Computed values

r²SCAN-D4//ωB97X-D3(BJ) predicts that dissociative electron attachment to gas-phase Co(SiH3) giving Co⁻ + SiH3 (remark: not checked against measurements) has a thermochemical threshold energy at 0 K of 1.50 eV.
scalar-relativistic CCSD(T) predicts that the Mn–In pair (neutral atoms, isolated) (lowest electronic state found, relative to the separate atoms) (remark: not checked against measurements) has an interaction energy (0.7 Å apart) of 597.9 eV, an interaction energy (0.8 Å apart) of 361.5 eV, an interaction energy (0.9 Å apart) of 231.6 eV, an interaction energy (1 Å apart) of 153.2 eV, an interaction energy (1.1 Å apart) of 102.2 eV and an interaction energy (1.2 Å apart) of 68.69 eV.
transition-state theory on rev-vdW-DF2//r²SCAN+rVV10 gives the reaction MoCl5 → MoCl4* + Cl* at a full inhibitor layer of hexanethiol (bound by HexSH → C6H13S* + ½ H2; 5.6 per nm²) on bare TiN(100) surface (1.78 nm² cell, gas at 10 Pa) (remark: not checked against measurements; from a constrained structure, not a true saddle; the adsorbed precursor is ionized, so this holds only at about one per cell; the inhibitors move aside, over an unknown barrier; the top may be a constrained point on the way into the layer; with estimated vibrations) a log10 of the rate constant of the reaction from the adsorbed state in s⁻¹ (400 °C) of -12.4.
r²SCAN predicts that an O atom (bonded to 1 Ga and 2 Zn; 3.85 Å from the defect) at an O vacancy (charge +2; the missing O was bonded to 1 Ga and 2 Zn; nearest metals Ga at 2.5 Å, Zn at 2.8 Å, Zn at 2.9 Å, In at 3.0 Å and Ga at 3.7 Å) in a-InGaZnO4 (low density, 4.75 g/cc) (remark: not checked against measurements; a learned potential made the glass; without the cell's charged background, about 0.2 eV higher per unit of positive charge; with the core hole its sign may differ) has an initial-state O 1s binding-energy shift (relative to its element's mean in the defect-free film) of -0.11 eV and an initial-state O 1s binding-energy shift (relative to the same atom without the defect) of 0.29 eV.